formula	symmetry	system	method	largest shift of a host atom [Å]
B5PAs2Sb2	Imm2	neutral O interstitial, 50-atom cell	DFT-r2SCAN	0.431
TiV5Sn2	#115	neutral Vac_V defect (next to 2 Ti), supercell of 32 atoms	DFT-r2SCAN	0.148
Mg3Hf2TaN6	#12	neutral O_i defect, supercell of 36 atoms	DFT-r2SCAN	0.395
NaAgV2O4F4	#13	neutral Cu_i defect, supercell of 48 atoms	DFT-r2SCAN	0.298
C	#227	neutral H_i defect, supercell of 54 atoms	DFT-r2SCAN	0.345
Sn2Ge3SiN8	#160	neutral H_i defect, supercell of 28 atoms	DFT-r2SCAN	0.365
Sc3Pd2Ge4	#12	neutral H_i defect, supercell of 27 atoms	DFT-r2SCAN	0.360
Ti7Al6	#166	neutral V_Ti defect (14-fold site), supercell of 52 atoms	DFT-r2SCAN	0.588
Co7P4	P-6m2	neutral H interstitial, 33-atom cell	DFT-PBEsol	0.143
Hg2Zn5Te7	#160	neutral Te_i defect, supercell of 42 atoms	DFT-r2SCAN	1.480
Ge2Si2C	#8	neutral V_Ge defect (next to 1 C), supercell of 50 atoms	DFT-r2SCAN	0.559
Ti3Pd5	#72	neutral C_i defect, supercell of 32 atoms	DFT-r2SCAN	0.464
defect chalcopyrite HgGa2S4	-	neutral S_i defect, supercell of 35 atoms	DFT-r2SCAN	0.760
Ca3UO6	#148	neutral H_i defect, supercell of 40 atoms	DFT-PBEsol	0.316
Ge7C	#215	neutral V_Ge defect (next to 1 C), supercell of 32 atoms	DFT-r2SCAN	0.375
Cr3GaTiSe8	#160	neutral Se_i defect, supercell of 26 atoms	DFT-r2SCAN	1.206